DFT results

Formula  System  Method  Remark  Bond dissociation energy at 0 K [eV]
reaction W(CO)$_{3}$(g) → W(CO)$_{2}$(g) + CO(g)  -  B2GP-PLYP-D3(BJ)//ωB97X-D3(BJ)  not checked against measurements  3.03
reaction MnH(CO)₅(g) → Mn(CO)₅(g) + H(g)  -  r2SCAN-D4//ωB97X-D3(BJ)  not checked against measurements  2.74
gas-phase dissociation Co(tmeda) → Co + tmeda  tmeda: tetramethylethylenediamine  r2SCAN-D4//ωB97X-D3(BJ)  not checked against measurements; a ground state's spin is unsure  1.18
the gas-phase dissociation TaF3Cl → TaF2Cl + F  -  ωB97M-V//ωB97X-D3(BJ)  not checked against measurements  5.71
the gas-phase dissociation YCl2Br → YClBr + Cl  -  ωB97M-V//ωB97X-D3(BJ)  not checked against measurements  5.35
dissociation of InF$_{2}$(NH$_{2}$) into InF(NH$_{2}$) and F in the gas phase  -  ωB97M-V//ωB97X-D3(BJ)  not checked against measurements  4.64
gas-phase dissociation GaCl2(dmp) → GaCl2 + dmp  dmp: 3-dimethylaminopropyl  ωB97M-V//ωB97X-D3(BJ)  not checked against measurements  4.18
gas-phase dissociation Me2NNH2 → CH3NNH2 + CH3  parent molecule: 1,1-dimethylhydrazine  r2SCAN-D4//ωB97X-D3(BJ)  not checked against measurements  2.30
the gas-phase dissociation Co(OH)2 → Co(OH) + OH  -  CCSD(T)//ωB97X-D3(BJ)  not checked against measurements  4.51
the gas-phase dissociation GaH3(CO) → GaH3 + CO  -  B2GP-PLYP-D3(BJ)//ωB97X-D3(BJ)  not checked against measurements  0.32
dissociation of SOI$_{2}$ into SI$_{2}$ and O in the gas phase  -  PBE0-D3(BJ)//ωB97X-D3(BJ)  not checked against measurements  3.91
the gas-phase dissociation BCl3(py) → BCl3 + pyridine  py: pyridine  ωB97M-V//ωB97X-D3(BJ)  not checked against measurements  1.13
dissociation of GeH$_{2}$Cl$_{2}$ into GeH$_{2}$Cl and Cl in the gas phase  -  r2SCAN-D4//ωB97X-D3(BJ)  not checked against measurements  4.02
the gas-phase dissociation SeH(OEt) → SeH + OEt  -  r2SCAN-D4//ωB97X-D3(BJ)  not checked against measurements; a structure keeps a stray imaginary mode  1.96
the gas-phase dissociation RuCp(allyl)(CO) → RuCp(CO) + allyl  -  PBE0-D3(BJ)//ωB97X-D3(BJ)  not checked against measurements  3.53
the gas-phase dissociation GeH2Cl → GeH2 + Cl  -  B2GP-PLYP-D3(BJ)//ωB97X-D3(BJ)  not checked against measurements  3.03
the gas-phase dissociation PdH(acac) → PdH + acac  acac: acetylacetonato  ωB97M-V//ωB97X-D3(BJ)  not checked against measurements  2.41
the gas-phase dissociation SiMe(SiH3) → SiMe + SiH3  -  B2GP-PLYP-D3(BJ)//ωB97X-D3(BJ)  not checked against measurements  2.53
dissociation of MnO$_{2}$Cl into MnOCl and O in the gas phase  -  r2SCAN-D4//ωB97X-D3(BJ)  not checked against measurements; a ground state's spin is unsure  4.69
gas-phase dissociation Mo(EtCp)(CO)(NO) → Mo(EtCp)(CO) + NO  -  ωB97M-V//ωB97X-D3(BJ)  not checked against measurements; far from the other functionals  3.01
gas-phase dissociation MeNH2 → NHMe + H  parent molecule: methylamine  CCSD(T)//ωB97X-D3(BJ)  not checked against measurements  4.21
dissociation of C$_{3}$H$_{6}$ into CH$_{3}$CCH$_{2}$ and H in the gas phase  parent molecule: propene  ωB97M-V//ωB97X-D3(BJ)  not checked against measurements  4.56
dissociation of SiFBrI into SiFI and Br in the gas phase  -  r2SCAN-D4//ωB97X-D3(BJ)  not checked against measurements  2.48
dissociation of BiOF into BiF and O in the gas phase  -  CCSD(T)//ωB97X-D3(BJ)  not checked against measurements  3.70